First-principles data

We ran HSE06 on Al4As3In2Sb3 in P3m1, #156 (lattice parameters set to Ga2Al4Sb3As3 values) and found that its calculated minimum direct band gap is 0.428 eV.
We ran TPSS on Co2NiPt3 in P3m1, #156 and found that its magnetic moment per atom is 0.92 μB per atom.
We ran HSE06 on Fe2NiPtSn4Ta4 in I-4, #82 and found that its crystal density is 12.04 g/cc, its mean nearest-neighbour distance is 2.551 angstrom, its lattice constant a is 6.004 angstrom, its lattice parameter c is 11.96 angstrom and its ⟨dNN⟩ (Ta site, 10-fold coordination) is 2.839 angstrom.
When ScO2 in C2/m (-2.4% biaxial strain in the (001) plane) is calculated with r²SCAN, the mean biaxial stress (tension positive) is -8.523 GPa.
We ran PBEsol on CuGa3La in I4mm, #107 (uniaxial strain ∥ [110]: +2%, transverse dimensions constant) and found that its density of states within about 0.2 eV of the Fermi energy is 0.326 states/eV per atom and its strain energy is 2.731 meV per atom.
When KNb3O9Rb2 in P3m1, #156 (pressure: 12 GPa) is calculated with mBJ, the optical transition energy (median) is 7.157 eV.
We ran PBEsol on C3In5N in P6_3mc, #186 (under biaxial strain of +0.75% in the (10-10) plane) and found that its strain energy is 0.816 meV per atom and its mean biaxial stress (tension positive) is 1.235 GPa.
When Ge3InIr4Sr2 in P-4m2, #115 is calculated with r2SCAN+SOC (remark: doubtful: it includes the strain energy of another functional's geometry), the formation energy from the elements is -0.57 eV/atom.
When MoN2Zr in P-6m2, #187 is calculated with r²SCAN, the atomic volume is 10.9 A^3/atom.
We ran LDA on Ge2PdTa2 in C2/m, #12 (lattice parameters set to NiTa2Ge2 values) and found that its density of states within about 0.2 eV of the Fermi energy is 0.281 states/eV per atom.
When Eu2Pt in Fm-3m is calculated with HSE06, the density of states within about 0.2 eV of the Fermi energy is 0.219 states/eV per atom, the spin polarisation of the electronic states near the Fermi level is -19.59 % and the max. atomic spin moment ms is 6.729 μ_B.
We ran r2SCAN+rVV10 on 1T-SSeTi and found that its elastic constant C13 is 11.12 GPa, its elastic constant C33 is 40.60 GPa, its elastic constant C44 is 12.81 GPa and its VRH Poisson's ratio is 0.221.